Relaxed structures from a DFT study of H2 adsorbed on Si-terminated TaSi2(10-12) precovered with 11.8 Si per nm²

They can include metastable forms and reference structures, such as a clean host or a free molecule. Learned potentials proposed many of the starting structures, and made any amorphous part.

A slab (H2Si78Ta27), relaxed in rev-vdW-DF2 with the first 45 atoms held:
107
Lattice="14.3049 0 0 -4.6427 10.6756 0 0 0 25" pbc="T T F"
Si 10.787 1.638 6
Si 6.519 2.264 6.038
Si -0.298 5.197 6
Si 9.74 5.822 6.038
Si 2.923 8.755 6
Si -1.344 9.381 6.038
Si 13.721 0.529 6.488
Si 2.636 4.087 6.488
Si 5.857 7.646 6.488
Ta 8.317 0.564 6.88
Si 4.068 1.101 6.86
Ta 11.538 4.123 6.88
Si 7.289 4.66 6.86
Ta 0.454 7.681 6.88
Si 10.509 8.218 6.86
Ta 0.257 3.004 7.31
Ta 3.478 6.563 7.31
Ta 6.698 10.121 7.31
Ta 1.67 0.107 7.74
Ta 4.891 3.665 7.74
Ta 8.112 7.224 7.74
Si 9.069 3.049 7.759
Si -2.015 6.607 7.759
Si 1.205 10.166 7.759
Si 12.182 1.921 8.132
Si 1.098 5.48 8.132
Si 4.319 9.038 8.132
Si 6.761 2.045 8.581
Si 2.493 2.671 8.62
Si 9.981 5.604 8.581
Si 5.714 6.229 8.62
Si -1.103 9.162 8.581
Si 8.935 9.788 8.62
Si 9.695 0.936 9.069
Si -1.389 4.494 9.069
Si 1.831 8.053 9.069
Si 0.042 1.508 9.442
Si 3.263 5.067 9.442
Si 6.483 8.625 9.442
Ta 4.291 0.971 9.461
Ta 7.512 4.53 9.461
Ta 10.733 8.088 9.461
Ta 10.536 3.411 9.891
Ta -0.548 6.97 9.891
Ta 2.672 10.528 9.891
Si 5.049 3.465 10.302
Si 8.243 7.004 10.287
Ta 4.081 7.638 10.335
Si -2.828 10.559 10.284
Ta 11.938 0.521 10.357
Ta 0.862 4.088 10.357
Si 8.185 2.293 10.719
Si 11.392 5.867 10.668
Si 0.306 9.413 10.7
Si 2.75 2.481 11.149
Si 5.97 6.019 11.135
Si 9.188 9.606 11.139
Si 12.788 3.102 11.197
Si 4.903 10.147 11.182
Si 1.688 6.65 11.287
Si 8.892 4.882 11.641
Si 5.675 1.346 11.652
Si -2.157 8.421 11.654
Ta 3.551 4.951 12.016
Ta 0.326 1.405 12.055
Si 10.365 1.938 12.149
Si -0.738 5.499 12.136
Ta 6.769 8.495 12.098
Si 2.451 9.025 12.103
Ta 9.72 7.376 12.332
Ta 3.223 0.228 12.361
Ta 6.519 3.802 12.415
Ta 11.105 4.502 12.84
Ta 7.856 0.885 12.931
Si 4.262 7.374 12.945
Ta 0.05 8.049 12.947
Si 12.126 0.295 13.022
Si 1.21 3.901 12.989
Si 4.193 2.652 13.226
Si -3.68 9.732 13.244
Si 7.402 6.178 13.294
Si 0.862 10.455 13.64
Si 12.88 2.657 13.652
Si 8.944 3.26 13.691
Si -2.438 6.875 13.701
Si 5.281 10.183 13.655
Si 1.928 1.704 14.194
Si 5.139 5.204 14.225
Si 8.484 8.703 14.345
Si 2.345 7.951 14.42
Si 0.189 5.844 14.494
Si 2.551 5.549 14.625
Si 9.353 6.339 14.724
Si 6.016 7.668 14.718
Si 13.914 0.506 14.769
Si 6.875 2.945 14.822
Si -1.274 9.798 14.764
Si -1.745 4.415 15.148
Si 6.8 0.727 15.452
Si 3.765 9.695 15.454
Si 3.711 2.602 15.55
Si 10.152 4.274 15.585
Si -1.26 7.592 15.588
Si 4.604 0.495 16.344
Si 4.005 4.83 16.365
H 11.461 1.053 17.017
H 10.826 0.658 17.115

A slab (H2Si78Ta27), relaxed in rev-vdW-DF2 with the first 45 atoms held:
107
Lattice="14.3049 0 0 -4.6427 10.6756 0 0 0 25" pbc="T T F"
Si 10.787 1.638 6
Si 6.519 2.264 6.038
Si -0.298 5.197 6
Si 9.74 5.822 6.038
Si 2.923 8.755 6
Si -1.344 9.381 6.038
Si 13.721 0.529 6.488
Si 2.636 4.087 6.488
Si 5.857 7.646 6.488
Ta 8.317 0.564 6.88
Si 4.068 1.101 6.86
Ta 11.538 4.123 6.88
Si 7.289 4.66 6.86
Ta 0.454 7.681 6.88
Si 10.509 8.218 6.86
Ta 0.257 3.004 7.31
Ta 3.478 6.563 7.31
Ta 6.698 10.121 7.31
Ta 1.67 0.107 7.74
Ta 4.891 3.665 7.74
Ta 8.112 7.224 7.74
Si 9.069 3.049 7.759
Si -2.015 6.607 7.759
Si 1.205 10.166 7.759
Si 12.182 1.921 8.132
Si 1.098 5.48 8.132
Si 4.319 9.038 8.132
Si 6.761 2.045 8.581
Si 2.493 2.671 8.62
Si 9.981 5.604 8.581
Si 5.714 6.229 8.62
Si -1.103 9.162 8.581
Si 8.935 9.788 8.62
Si 9.695 0.936 9.069
Si -1.389 4.494 9.069
Si 1.831 8.053 9.069
Si 0.042 1.508 9.442
Si 3.263 5.067 9.442
Si 6.483 8.625 9.442
Ta 4.291 0.971 9.461
Ta 7.512 4.53 9.461
Ta 10.733 8.088 9.461
Ta 10.536 3.411 9.891
Ta -0.548 6.97 9.891
Ta 2.672 10.528 9.891
Si 5.049 3.464 10.302
Si 8.243 7.004 10.287
Ta 4.082 7.638 10.335
Si -2.828 10.559 10.284
Ta 11.937 0.521 10.356
Ta 0.862 4.088 10.357
Si 8.185 2.293 10.718
Si 11.392 5.867 10.668
Si 0.305 9.413 10.7
Si 2.75 2.481 11.149
Si 5.97 6.02 11.135
Si 9.188 9.606 11.14
Si 12.788 3.102 11.196
Si 4.903 10.147 11.181
Si 1.689 6.65 11.287
Si 8.892 4.882 11.64
Si 5.673 1.346 11.652
Si -2.157 8.422 11.655
Ta 3.551 4.951 12.016
Ta 0.325 1.405 12.054
Si 10.365 1.938 12.149
Si -0.737 5.499 12.135
Ta 6.768 8.495 12.099
Si 2.452 9.025 12.103
Ta 9.72 7.375 12.333
Ta 3.223 0.228 12.36
Ta 6.518 3.802 12.414
Ta 11.105 4.501 12.84
Ta 7.855 0.885 12.93
Si 4.263 7.374 12.945
Ta 0.051 8.048 12.947
Si 12.126 0.294 13.02
Si 1.21 3.9 12.989
Si 4.193 2.651 13.226
Si -3.679 9.732 13.248
Si 7.402 6.177 13.294
Si 0.863 10.453 13.639
Si 12.881 2.66 13.651
Si 8.942 3.26 13.689
Si -2.437 6.874 13.702
Si 5.281 10.185 13.655
Si 1.926 1.703 14.194
Si 5.14 5.203 14.226
Si 8.483 8.701 14.345
Si 2.351 7.955 14.422
Si 0.191 5.845 14.492
Si 2.553 5.551 14.624
Si 9.353 6.334 14.725
Si 6.016 7.666 14.719
Si 13.907 0.511 14.769
Si 6.875 2.947 14.822
Si -1.27 9.798 14.762
Si -1.743 4.418 15.148
Si 6.799 0.729 15.45
Si 3.771 9.703 15.458
Si 3.711 2.598 15.551
Si 10.155 4.268 15.584
Si -1.257 7.592 15.587
Si 4.605 0.491 16.348
Si 4.004 4.827 16.365
H -3.702 10.183 17.748
H -3.097 9.758 17.89

A slab (H2Si78Ta27), relaxed in rev-vdW-DF2 with the first 45 atoms held:
107
Lattice="14.3049 0 0 -4.6427 10.6756 0 0 0 25" pbc="T T F"
Si 10.787 1.638 6
Si 6.519 2.264 6.038
Si -0.298 5.197 6
Si 9.74 5.822 6.038
Si 2.923 8.755 6
Si -1.344 9.381 6.038
Si 13.721 0.529 6.488
Si 2.636 4.087 6.488
Si 5.857 7.646 6.488
Ta 8.317 0.564 6.88
Si 4.068 1.101 6.86
Ta 11.538 4.123 6.88
Si 7.289 4.66 6.86
Ta 0.454 7.681 6.88
Si 10.509 8.218 6.86
Ta 0.257 3.004 7.31
Ta 3.478 6.563 7.31
Ta 6.698 10.121 7.31
Ta 1.67 0.107 7.74
Ta 4.891 3.665 7.74
Ta 8.112 7.224 7.74
Si 9.069 3.049 7.759
Si -2.015 6.607 7.759
Si 1.205 10.166 7.759
Si 12.182 1.921 8.132
Si 1.098 5.48 8.132
Si 4.319 9.038 8.132
Si 6.761 2.045 8.581
Si 2.493 2.671 8.62
Si 9.981 5.604 8.581
Si 5.714 6.229 8.62
Si -1.103 9.162 8.581
Si 8.935 9.788 8.62
Si 9.695 0.936 9.069
Si -1.389 4.494 9.069
Si 1.831 8.053 9.069
Si 0.042 1.508 9.442
Si 3.263 5.067 9.442
Si 6.483 8.625 9.442
Ta 4.291 0.971 9.461
Ta 7.512 4.53 9.461
Ta 10.733 8.088 9.461
Ta 10.536 3.411 9.891
Ta -0.548 6.97 9.891
Ta 2.672 10.528 9.891
Si 5.049 3.464 10.302
Si 8.243 7.004 10.287
Ta 4.082 7.638 10.334
Si -2.828 10.559 10.284
Ta 11.938 0.521 10.356
Ta 0.862 4.088 10.357
Si 8.185 2.293 10.718
Si 11.392 5.867 10.668
Si 0.305 9.413 10.701
Si 2.75 2.481 11.149
Si 5.97 6.019 11.135
Si 9.188 9.606 11.14
Si 12.788 3.102 11.196
Si 4.904 10.147 11.181
Si 1.688 6.65 11.287
Si 8.892 4.882 11.64
Si 5.674 1.346 11.652
Si -2.157 8.422 11.655
Ta 3.551 4.952 12.016
Ta 0.325 1.405 12.055
Si 10.366 1.938 12.149
Si -0.737 5.499 12.137
Ta 6.769 8.495 12.099
Si 2.452 9.025 12.103
Ta 9.72 7.375 12.332
Ta 3.222 0.228 12.362
Ta 6.518 3.801 12.414
Ta 11.105 4.501 12.84
Ta 7.855 0.886 12.929
Si 4.265 7.375 12.943
Ta 0.05 8.05 12.948
Si 12.127 0.294 13.02
Si 1.209 3.901 12.989
Si 4.193 2.652 13.227
Si -3.68 9.731 13.247
Si 7.401 6.177 13.294
Si 0.862 10.456 13.64
Si 12.881 2.659 13.651
Si 8.943 3.26 13.689
Si -2.438 6.875 13.7
Si 5.283 10.187 13.654
Si 1.926 1.703 14.194
Si 5.141 5.203 14.226
Si 8.483 8.7 14.344
Si 2.355 7.96 14.418
Si 0.19 5.847 14.495
Si 2.552 5.556 14.622
Si 9.353 6.334 14.724
Si 6.017 7.666 14.718
Si 13.909 0.506 14.772
Si 6.878 2.948 14.823
Si -1.273 9.8 14.766
Si -1.742 4.417 15.147
Si 6.798 0.73 15.452
Si 3.771 9.706 15.456
Si 3.707 2.605 15.551
Si 10.156 4.269 15.583
Si -1.264 7.592 15.587
Si 4.603 0.499 16.346
Si 4.005 4.833 16.364
H 2.116 7.793 18.015
H 1.496 8.22 18.021

A slab (H2Si78Ta27), relaxed in rev-vdW-DF2 with the first 45 atoms held:
107
Lattice="14.3049 0 0 -4.6427 10.6756 0 0 0 25" pbc="T T F"
Si 10.787 1.638 6
Si 6.519 2.264 6.038
Si -0.298 5.197 6
Si 9.74 5.822 6.038
Si 2.923 8.755 6
Si -1.344 9.381 6.038
Si 13.721 0.529 6.488
Si 2.636 4.087 6.488
Si 5.857 7.646 6.488
Ta 8.317 0.564 6.88
Si 4.068 1.101 6.86
Ta 11.538 4.123 6.88
Si 7.289 4.66 6.86
Ta 0.454 7.681 6.88
Si 10.509 8.218 6.86
Ta 0.257 3.004 7.31
Ta 3.478 6.563 7.31
Ta 6.698 10.121 7.31
Ta 1.67 0.107 7.74
Ta 4.891 3.665 7.74
Ta 8.112 7.224 7.74
Si 9.069 3.049 7.759
Si -2.015 6.607 7.759
Si 1.205 10.166 7.759
Si 12.182 1.921 8.132
Si 1.098 5.48 8.132
Si 4.319 9.038 8.132
Si 6.761 2.045 8.581
Si 2.493 2.671 8.62
Si 9.981 5.604 8.581
Si 5.714 6.229 8.62
Si -1.103 9.162 8.581
Si 8.935 9.788 8.62
Si 9.695 0.936 9.069
Si -1.389 4.494 9.069
Si 1.831 8.053 9.069
Si 0.042 1.508 9.442
Si 3.263 5.067 9.442
Si 6.483 8.625 9.442
Ta 4.291 0.971 9.461
Ta 7.512 4.53 9.461
Ta 10.733 8.088 9.461
Ta 10.536 3.411 9.891
Ta -0.548 6.97 9.891
Ta 2.672 10.528 9.891
Si 5.049 3.465 10.302
Si 8.243 7.004 10.286
Ta 4.082 7.638 10.335
Si -2.828 10.559 10.284
Ta 11.937 0.521 10.356
Ta 0.862 4.088 10.357
Si 8.185 2.293 10.718
Si 11.392 5.867 10.668
Si 0.306 9.413 10.7
Si 2.75 2.481 11.149
Si 5.97 6.019 11.135
Si 9.188 9.606 11.14
Si 12.788 3.102 11.196
Si 4.903 10.147 11.181
Si 1.688 6.65 11.288
Si 8.892 4.882 11.64
Si 5.674 1.346 11.652
Si -2.157 8.422 11.655
Ta 3.551 4.951 12.016
Ta 0.325 1.405 12.055
Si 10.365 1.938 12.148
Si -0.738 5.499 12.136
Ta 6.768 8.495 12.098
Si 2.451 9.025 12.104
Ta 9.72 7.375 12.331
Ta 3.222 0.228 12.361
Ta 6.518 3.801 12.414
Ta 11.105 4.501 12.839
Ta 7.856 0.886 12.929
Si 4.263 7.374 12.946
Ta 0.05 8.05 12.948
Si 12.127 0.294 13.02
Si 1.21 3.9 12.989
Si 4.193 2.651 13.227
Si -3.681 9.731 13.247
Si 7.402 6.177 13.294
Si 0.862 10.456 13.64
Si 12.88 2.658 13.651
Si 8.943 3.26 13.689
Si -2.438 6.874 13.701
Si 5.282 10.185 13.654
Si 1.926 1.703 14.194
Si 5.14 5.203 14.227
Si 8.482 8.697 14.345
Si 2.35 7.955 14.422
Si 0.19 5.845 14.492
Si 2.551 5.552 14.621
Si 9.356 6.333 14.722
Si 6.017 7.666 14.719
Si 13.909 0.505 14.772
Si 6.876 2.946 14.822
Si -1.273 9.798 14.765
Si -1.742 4.416 15.147
Si 6.8 0.729 15.451
Si 3.771 9.703 15.457
Si 3.709 2.6 15.55
Si 10.157 4.268 15.582
Si -1.26 7.591 15.588
Si 4.605 0.494 16.345
Si 3.998 4.829 16.363
H 6.975 5.795 17.805
H 7.72 5.797 17.91
